Computed values

When an O atom (bonded to 3 In and 1 Zn; 3.74 Å from the defect) at interstitial H (charge -1; as H on metal; nearest metals In at 1.8 Å, Zn at 2.0 Å, Ga at 2.9 Å, Ga at 3.0 Å and Ga at 3.2 Å) in non-crystalline InGaZnO$_4$ is calculated with r²SCAN (remark: not checked against measurements; a learned potential made the glass; usually not the lowest form at this charge; includes a lasting rearrangement of the glass; without the cell's charged background, about 0.2 eV higher per unit of positive charge; with the core hole its sign may differ), the initial-state O 1s core-level shift (CLS) from the mean O binding energy in the defect-free film is 0.01 eV and the initial-state O 1s core-level shift (CLS) from the same atom's binding energy in the pristine structure is 0.14 eV.